Calculated properties

gas-phase dissociative electron attachment e⁻ + VH(OEt)3 → VH(OEt)2⁻ + OEt by ωB97M-V//ωB97X-D3(BJ) (remark: not checked against measurements; a structure keeps a stray imaginary mode) => thermochemical threshold energy at 0 K 2.40 eV
polar orthorhombic (Pca21) Hf₀.₇₅Zr₀.₂₅O₂ with Ge on 6.25% of the cation sites, cell relaxed to zero stress, single Hf₂₃Zr₇Ge₂O₆₄ SQS, all units switched together through Pbcm, oxygen penetrating the cation planes by DFT (PBEsol) (remark: not checked against measurements) => switching barrier 164.6 meV per formula unit, energy of the reversed state relative to the start, with the dopants left in place -0.1 meV per formula unit, spontaneous polarization (half the charge switched along c) 76.2 μC/cm²
ZnS (F4̄3m), Te_S at the (111) intrinsic stacking fault, net charge 0 e by r2SCAN meta-GGA => Bader charge of Te (on the site nearest the fault plane) -0.63 e, distance from Te to its nearest atom (on the site nearest the fault plane) 2.559 Å, Bader charge of Te (far from the fault) -0.62 e, distance from Te to its nearest atom (far from the fault) 2.556 Å, relaxation volume (far from the fault) 15.7 Å³
pristine (0001) facet of Co, ordered monolayer of the phosphonic acid C12H24F3O3P (R-PO(OH)2 → RPO3H* + ½ H2, R = 12,12,12-trifluorododecyl), surface density 3.17 molecules per nm², 1 in each cell by rev-vdW-DF2 (remark: this kind of calculation missed its lab check; such changes were mostly too negative) => change in work function on coating -0.24 eV
hydroxylated hexagonal La₂O₃(0001) surface with 10.0 OH/nm², band of the Hf-O stretch of OH bonded to Hf and two La (mixed with the skeletal bend at La bonded to eight O; one mode per cell) at the reacting site before the step O-HfCl3* + H2O → O-HfCl2(OH)* + HCl (earlier: HfCl4 binds at O-H and loses Cl as HCl), 1.2 nm² supercell by DFT (PBEsol) (remark: such values missed their lab check in r2SCAN+rVV10; one of several forms of this termination) => harmonic wavenumber 511 cm-1
the reaction CCHCHCHCC* → CCCHCHCC* + H* on Rh(100) by harmonic transition-state theory on RPBE//rev-vdW-DF2 => log10 of the forward rate constant in s⁻¹ (200 °C) 5.5, log10 of the forward rate constant in s⁻¹ (300 °C) 6.7, log10 of the forward rate constant in s⁻¹ (400 °C) 7.6, log10 of the backward rate constant in s⁻¹ (300 °C, per site at unit coverages) 7.0
monoclinic HfO2 (P21/c), Si on Hf's site next to interstitial N, charge +2, spin 1/2, about C1 symmetry, nucleus: Hf with 7 O at 1.99 to 2.26 Å, 3.2 Å from the atom with the most spin by HSE06 hybrid DFT (remark: the isotropic part lacks core polarization) => isotropic ¹⁷⁷Hf hyperfine coupling a 5.80 MHz, axial ¹⁷⁷Hf hyperfine coupling b (A∥ = a + 2b) 0.89 MHz
Si(001)-(2×1):H surface (termination intact outside the sites involved), band of the scissor of GeH2 bonded to Ge and Si (one mode per cell) at the reacting site after the step Ge2H6(g) → Ge2H5* + H* (at the two atoms of one dimer (bare Si and bare Si)), 2.4 nm² supercell by DFT (PBEsol) (remark: the product may have lower forms) => harmonic wavenumber 819 cm-1
pristine copper (100) substrate, C atom (bonded to O and 2 C, and to Cu of the surface; one of 2 alike) of intact adsorbed acetylacetone (enol), adsorbed at a surface density of 0.99 × 10¹⁴ per cm² by r2SCAN on r2SCAN+rVV10 geometries => Bader charge of C (ground state) 0.35 e, Bader charge of C (with the core hole, counting its charge) -0.61 e, adsorbate's gain of Bader electrons with the core hole (which overstates the charge transfer) 0.94, range of the initial-state C 1s shifts over the like atoms (highest less lowest) 0.21 eV
a-In–Ga–Zn–O with cation ratio In:Ga:Zn = 10:1:1, O atom (bonded to 3 In and 1 Zn; 2.77 Å from the defect) at an O vacancy with one H 3.1 Å away (charge -1; as H on metal; the missing O was bonded to 4 In; the metals nearest to the vacant site are In at 1.7 Å, In at 1.9 Å, In at 2.2 Å, In at 3.1 Å and In at 3.7 Å) by HSE06 on r2SCAN geometries (remark: such values missed their lab check; a learned potential made the glass; it may ionize in a larger cell; metals trap two of the electrons, and in HSE06 such forms are almost never as stable as charge +1) => quadrupole coupling C_Q of ¹⁷O -2.59 MHz
H₃O⁺-assisted hydrolysis of Si(OSiH₃)(OH)₂–OSiH₃ (a cluster mimicking SiO₂) at the Si–O bond in water, 1 explicit waters beyond the reactants, c(etchant) = 1 mol/L, associative by r2SCAN-D4/SMD//B3LYP-D4 (remark: this method missed its lab check; in ωB97M-V/SMD it lies below a neighboring minimum, so is no barrier from that side; with so few waters the separated reactants lie too high, so the etchant seems too reactive) => Gibbs energy of the first transition state relative to the separated reactants (Si-O forms and H transfer, 25 °C) 78.1 kJ/mol
surface step Ir(acac)(CO)₂* → Ir(acac)(CO)* + CO* on O-precovered Ir(111) (7.4 O/nm²), 1.61 nm² cell, acac: acetylacetonate by r2SCAN+rVV10//rev-vdW-DF2 (remark: the same calculation in rev-vdW-DF2 missed its lab check on clean surfaces' barriers) => activation barrier from the adsorbed reactant 0.59 eV
amorphous Ga-Zn mixed oxide with a molar Ga-to-Zn ratio of 1:2, Zn atom (bonded to 4 O; 3.88 Å from the defect) at an O vacancy (charge +2; the missing O was bonded to 1 Ga and 2 Zn; nearest metals Zn at 1.7 Å, Ga at 2.6 Å, Zn at 3.1 Å, Zn at 3.2 Å and Ga at 3.3 Å) by r2SCAN meta-GGA (remark: such values missed their lab check; a learned potential made the glass) => quadrupole coupling C_Q of ⁶⁷Zn 18.4 MHz, field-gradient asymmetry η 0.87
clean (1̄11) surface of monoclinic ZrO₂, ordered monolayer of the alcohol C4H10O (R-OH → RO* + H*, R = butyl, H* on a surface anion), surface density 4.51 molecules per nm², 2 in each cell by BEEF-vdW on rev-vdW-DF2 geometries (remark: not checked against measurements; protons moved, so the layer isn't quite the equation's product) => reaction energy per molecule (from the uncoated surface and the gas, negative if favourable) -1.14 eV
gas-phase protolysis MnCp2 + HCl → MnCpCl + CpH by transition-state theory with Eckart tunneling on r2SCAN-D4//ωB97X-D3(BJ) (remark: the same calculation in ωB97M-V missed its lab check on rates; a ground state's spin is unsure; a lower saddle may exist) => log10 of the rate constant in cm³ molecule⁻¹ s⁻¹ (100 °C, high-pressure limit) -12.4, log10 of the rate constant in cm³ molecule⁻¹ s⁻¹ (200 °C, high-pressure limit) -12.5, log10 of the rate constant in cm³ molecule⁻¹ s⁻¹ (300 °C, high-pressure limit) -12.6, log10 of the rate constant in cm³ molecule⁻¹ s⁻¹ (400 °C, high-pressure limit) -12.6
AlN(10-10), with one NH2 on each top Al and one H on each top N, recoil ejection of Al(NH2) from the surface, kick along the outward normal to the group Al(NH2) as a whole, which has 3 Al-N bonds to the surface and whose Al lies 2.49 Å below the highest atom, 0.93 nm² cell at 0 K by HSE06 on r2SCAN geometries (remark: not checked against measurements) => frozen-atom removal energy (to take neutral Al(NH2) far away with every atom frozen) 9.59 eV
rhombohedral Bi2Se3 (R-3m), interstitial Mn, in the growth that favours it most, with chemical potentials relative to the elements of -1.26 eV for Mn by r2SCAN+rVV10 with HSE06 band edges (remark: a lower state may be missing; not checked against measurements) => formation energy with Fermi level at valence band top (charge +3) -0.46 eV, formation energy with Fermi level at valence band top (charge +2) -0.69 eV, formation energy with Fermi level in mid gap 0.12 eV
HF-mediated Si–N bond cleavage in the Si(OH)₃-NHSiH₃ cluster model of SiN_x in water, no additional explicit H2O molecules, 1 mol/L etchant, associative route by r2SCAN-D4/SMD//B3LYP-D4 (remark: this method missed its lab check; ωB97M-V's Si-N barriers are far below those from measured etch rates) => Gibbs energy barrier at 25 °C (largest rise from the reactants or any minimum reached first) 44.7 kJ/mol, log10 of the Eyring rate per bond in s⁻¹ (25 °C, 1 mol/L of etchant) 5.0
Ge(100)-(2×1):Br with one Br per dimer atom, etch step (*Ge)2(*GeBr)GeBr + H2O(g) → (*Ge)2(*GeBr)Ge(OH) + HBr(g) (H2O replacing Br), 1.28 nm² supercell by r2SCAN+rVV10 (remark: its k-points omit Γ, so the gap may be too wide) => lowest unoccupied level of the slab (after the step, with any gaseous product gone, relative to vacuum) -4.75 eV
amorphous Ga-Zn mixed oxide with a molar Ga-to-Zn ratio of 2:1, O atom (bonded to 2 Ga and 1 Zn; 3.94 Å from the defect) at an O vacancy (charge +2; the missing O was bonded to 2 Ga and 1 Zn; nearest metals Zn at 1.8 Å, Ga at 2.1 Å, Ga at 2.6 Å, Zn at 3.0 Å and Ga at 3.3 Å) by LAK on r2SCAN geometries (remark: such values missed their lab check; a learned potential made the glass) => quadrupole coupling C_Q of ¹⁷O 3.76 MHz
alpha-quartz SiO₂ (P3₂21), (Ga_Si–Kᵢ) defect complex, charge 0, atom: K with 8 O at 2.38 to 3.09 Å, 1 Ga at 2.98 Å and 1 Si at 2.98 Å, part of the defect by r2SCAN ΔSCF (remark: such values missed their lab check, which had only other elements) => core-level K 2p binding-energy shift (relative to interstitial K at charge +1) -1.08 eV, initial-state part of the K 2p shift (relative to interstitial K at charge +1) -1.06 eV, final-state (screening) part of the K 2p shift (relative to interstitial K at charge +1) -0.02 eV
amorphous In-Ga-Zn oxide (In:Ga:Zn = 1:4:1), Ga atom (bonded to 4 O at 1.81 to 1.89 Å) (the 4th highest in coupling of 4 such), defect-free, quenched sample 3 by r2SCAN with semicore states (remark: such values missed their lab check; a learned potential made the glass; the sign means little, as η is near 1) => quadrupole coupling C_Q of ⁷¹Ga -17.7 MHz
bimolecular gas-phase exchange Pt(CH₂CHCH₂)₂ + Si₂H₆ → PtH(CH₂CHCH₂) + CH₂CHCH₂SiH₂SiH₃ by r2SCAN-D4//ωB97X-D3(BJ) (remark: not checked against measurements; a lower saddle may exist) => transition-state enthalpy at 298 K (relative to the separated reactants, singlet path, step 2 of 2) 49.6 kJ/mol
the aqueous cleavage of the Si-Ge bond of SiH3-GeH3 (a cluster model of SiGe) by HF with H3O⁺, 3 further explicit waters, etchant at 1 mol/L, its parts already together, direct path with no adduct by B3LYP-D4/C-PCM (remark: this method missed its lab check; ωB97M-V's barriers for Ge and SiGe are far above those from measured etch rates) => Gibbs energy rise at 25 °C (between the two points that set ωB97M-V's barrier) 136.0 kJ/mol